YScGa<sub>2</sub>N<sub>4</sub> (P2/m) | SevenNet-l3i5 (machine-learned potential) | mean atomic volume 11.5 Å³ per atom
KBrF<sub>6</sub> (11-20) (R-3), 11.3 Å thick layer | PBEsol | average nearest-neighbor distance ⟨d<sub>NN</sub>⟩ 1.999 Å | distance between the top and bottom atomic planes of the slab 10.66 Å | minimum interatomic distance 1.849 Å
VNiSi (F-43m), Ti on the vanadium site, sublattice concentration 1/8 | PBE | unit cell dimension a 5.493 Å | mean dopant–neighbour distance over the 4 closest atoms 2.382 Å | relative variation of the volume per atom 0.650 %
CuPt (110) (P4/mmm), 5.9 Å thick layer | PBEsol (remark: doubtful: it includes the strain energy of another functional's geometry) | surface energy per unit area 2.15 J m-2
Zn<sub>2</sub>HfO<sub>4</sub> (I4<sub>1</sub>/amd) | PBEsol | unit cell dimension a 6.115 Å | c lattice constant 8.651 Å
YCI, neutral missing I atom in a sheet, simulation box of 24 atoms | PBE | density of states within about 0.4 eV of the Fermi energy 0.282 states/eV per atom
CoPdNi (P3m1) | revPBE (remark: doubtful: it includes the strain energy of another functional's geometry) | formation energy per atom 0.10 eV per atom
Pb<sub>2</sub>SSe (110) (P4mm), 9.2 Å thick layer | HSE06 | ionisation energy 4.75 eV